[DFT (PBEsol)] C15 LaIr2, on the lattice of NdIr2: density of states within about 0.2 eV of the Fermi energy = 0.538 states/eV per atom